Computed values

Within RPBE, Si impurity at the Sigma 3 (112) symmetric tilt boundary about [1-10] in bcc Mo (Γ = 1/0.73 atoms/nm²) (remark: only its sign in r2SCAN was checked against measurements) is found to have a Rice-Wang change in work of separation per solute atom, solute left in its as-cleaved position (negative if embrittling) of -1.11 eV.